{"formula": "gas-phase reaction BMe3(OMe2) → BMe3 + Me2O", "xc": "ωB97M-V//PBE0-D3(BJ)", "remark": "this method missed its lab check", "enthalpy of bond dissociation at 298 K [kJ/mol]": 21.2, "ΔGr at 298 K and 1 bar [kJ/mol]": -31, "ΔGr at 500 K and 1 bar [kJ/mol]": -64, "ΔGr at 700 K and 1 bar [kJ/mol]": -96}
{"formula": "gas-phase reaction Ir(allyl)(C2H4)2 → Ir(allyl)(C2H4) + C2H4", "xc": "PBE0-D3(BJ)", "remark": "not checked against measurements", "enthalpy of bond dissociation at 298 K [kJ/mol]": 160.9, "entropy change of the reaction at 298 K and 1 bar [J/(mol K)]": 176}
{"formula": "gas-phase reaction W(CO)5(PH3) → W(CO)4(PH3) + CO", "xc": "PBE0-D3(BJ)", "remark": "this method missed its lab check", "enthalpy of bond dissociation at 298 K [kJ/mol]": 202.2, "entropy change of the reaction at 298 K and 1 bar [J/(mol K)]": 168}
{"formula": "the gas-phase reaction BF(OH)2 → B(OH)2 + F", "xc": "ωB97M(2)//PBE0-D3(BJ)", "remark": "not checked against measurements", "enthalpy of bond dissociation at 298 K [kJ/mol]": 698.9}
{"formula": "the gas-phase reaction HfCp2(NEtMe)2 → HfCp2(NEtMe) + NEtMe", "xc": "ωB97M-V//PBE0-D3(BJ)", "remark": "not checked against measurements", "enthalpy of bond dissociation at 298 K [kJ/mol]": 316.3, "ΔGr at 298 K and 1 bar [kJ/mol]": 249, "ΔGr at 500 K and 1 bar [kJ/mol]": 204, "ΔGr at 700 K and 1 bar [kJ/mol]": 160}
{"formula": "the gas-phase reaction Rh(acac)(C4H6) → Rh(acac) + butadiene", "case": "C4H6: butadiene, acac: acetylacetonato", "xc": "r2SCAN-D4//PBE0-D3(BJ)", "remark": "not checked against measurements; a ground state's spin is unsure", "enthalpy of bond dissociation at 298 K [kJ/mol]": 326.2}
{"formula": "gas-phase reaction AlMe2(OEt) → AlMe2 + OEt", "xc": "ωB97M(2)//PBE0-D3(BJ)", "remark": "not checked against measurements", "enthalpy of bond dissociation at 298 K [kJ/mol]": 490.4}
{"formula": "gas-phase reaction Ga(NH2)2(NMe2) → Ga(NH2)(NMe2) + NH2", "xc": "r2SCAN-D4//PBE0-D3(BJ)", "remark": "not checked against measurements", "enthalpy of bond dissociation at 298 K [kJ/mol]": 347.9}
{"formula": "gas-phase reaction MoO2 → MoO + O", "xc": "r2SCAN-D4//PBE0-D3(BJ)", "remark": "not checked against measurements", "enthalpy of bond dissociation at 298 K [kJ/mol]": 642.4}
{"formula": "gas-phase reaction MgCl(OSiMe3) → MgCl + OSiMe3", "xc": "ωB97M-V//PBE0-D3(BJ)", "remark": "not checked against measurements", "enthalpy of bond dissociation at 298 K [kJ/mol]": 479.4, "ΔGr at 298 K and 1 bar [kJ/mol]": 431, "ΔGr at 500 K and 1 bar [kJ/mol]": 396, "ΔGr at 700 K and 1 bar [kJ/mol]": 361}
{"formula": "gas-phase reaction BH3(SMe2) → BH3 + Me2S", "xc": "r2SCAN-D4//PBE0-D3(BJ)", "remark": "this method missed its lab check", "enthalpy of bond dissociation at 298 K [kJ/mol]": 124.8}
{"formula": "the gas-phase reaction ScCl3(C2H4) → ScCl3 + C2H4", "xc": "ωB97M(2)//PBE0-D3(BJ)", "remark": "not checked against measurements", "enthalpy of bond dissociation at 298 K [kJ/mol]": 81.7}